Simulation summary

When Bi (R-3m) is measured, the density is 9.747 g/cm³ (at STP). When Bi (rhombohedral, R-3m) is measured, the cohesive energy is 2.18 eV per atom. r2SCAN+rVV10 predicts that simple cubic Bi (spin-restricted) has a mass per unit volume of 10.27 g/cm^3, a cohesive energy of 2.49 eV per atom and a N(EF) of 0.525 per eV per atom.
r²SCAN gives SrInRhO4 (space group P63mc) a net magnetic moment μ of 0.00 Bohr magnetons per atom.
r2SCAN+rVV10 gives Fr2SrCaBi2 (space group Pmc21, no. 26) a net magnetic moment μ of 0.00 Bohr magnetons per atom.
r²SCAN predicts that the ZrTi2Cr3Ge3(122) surface (space group Amm2, no. 38) has a surface energy σ of 1.88 J/m².
Experiment gives Sb2Se3 (orthorhombic, Pnma) a density of 5.81 g/cm³ (298 K). SCAN predicts that Sb2Se3 (space group Cmce, no. 64) has a mass per unit volume of 5.64 g/cm^3.
r²SCAN gives MgTa2N4 (space group Fd-3m) a mass per unit volume of 8.66 g/cm^3, an energy above the convex hull of competing phases of 32 meV/atom and a cohesive energy of 6.52 eV per atom.
r2SCAN+rVV10 predicts that Ag2Nb2S5 (space group Pnma) has an E_f of -0.85 eV per atom.
r2SCAN+rVV10 predicts that TaCo2As3 (space group P-6m2, no. 187) (spin-restricted) has a mass per unit volume of 9.89 g/cm^3, a cohesive energy of 4.92 eV per atom and a N(EF) of 0.638 per eV per atom.
r²SCAN gives Ti2NbMo (space group Pmmm, no. 47) (remark: the magnetic order is undecided) a max. atomic moment of 0.46 μB, a μ0M of 0.00 T, an abs((N_↑ − N_↓)/(N_↑ + N_↓)) at EF of 0.00 % and a lowest energy among non-FM spin configurations, referenced to FM of -2 meV per magnetic atom.
r2SCAN+rVV10 gives In2V2Te5 (space group P63/mmc, no. 194) a net magnetic moment μ of 0.00 Bohr magnetons per atom.
r2SCAN+rVV10 gives YC (space group C2/m) a mass per unit volume of 5.03 g/cm^3, an energy above the convex hull of competing phases of 31 meV/atom, a cohesive energy of 6.47 eV per atom and a N(EF) of 0.29 per eV per atom.
MS2 gives HfTaNb2S2 (space group P4mm) a mass per unit volume of 9.57 g/cm^3 and a N(EF) of 0.55 per eV per atom.
PBEsol gives the Ni2Pd4In(110) surface (space group Cmmm, no. 65) a surface energy σ of 1.85 J/m².
r²SCAN predicts that Cs8PtAu6 (space group Fm-3m, no. 225) has a mass per unit volume of 5.24 g/cm^3, an energy above the convex hull of competing phases of 83 meV/atom and a cohesive energy of 2.35 eV per atom.
r²SCAN predicts that V5O6 (space group Fddd, no. 70) has an E_f of -2.44 eV per atom.
r²SCAN predicts that LaCoN (space group P42/mmc, no. 131) has a mass per unit volume of 7.05 g/cm^3, an energy above the convex hull of competing phases of 172 meV/atom, a cohesive energy of 5.33 eV per atom and a N(EF) of 0.26 per eV per atom.
r²SCAN predicts that Zr5BN4 (space group I4/m, no. 87) has a net magnetic moment μ of 0.00 Bohr magnetons per atom.
r²SCAN predicts that MnAu2Sn3 (space group R3m, no. 160) has a max. atomic moment of 4.33 μB, a μ0M of 0.36 T, an abs((N_↑ − N_↓)/(N_↑ + N_↓)) at EF of 3 % and a lowest energy among non-FM spin configurations, referenced to FM of 14 meV per magnetic atom.
r2SCAN+rVV10 gives IrTeF7 (space group P21/m, no. 11) a computed minimum direct band gap of 1.94 eV.
r²SCAN predicts that antiperovskite Mn3RhN has a max. atomic moment of 3.17 μB, a μ0M of 0.00 T, an abs((N_↑ − N_↓)/(N_↑ + N_↓)) at EF of 0.00 % and a lowest energy among non-FM spin configurations, referenced to FM of -193 meV per magnetic atom.
r²SCAN gives NaLi4Sc6Cr3O6(CO3)10 (space group P-3) an E_f of -2.32 eV per atom.
r2SCAN+rVV10 gives Ag2TaXeF11 (space group P1, no. 1) a bulk modulus K of 17 GPa.
DFT (HSE06) predicts that Li4NbO5 (space group P-1, no. 2) (start: HSE06) has a HSE06 band gap before the G0W0 quasiparticle correction of 2.05 eV.
r2SCAN+DMFT at 600 K with a fixed double counting, paramagnetic gives NbWMn4 (space group P63mc, no. 186) (double counting: fixed, bands: r2scan, kelvin: 600) an Eg (DMFT, paramagnetic) of 0.0 eV, a largest long-lived local moment along one axis in paramagnetic DMFT of 0.77 μB and a maximum instantaneous local moment along a single axis (DMFT) of 2.18 μB.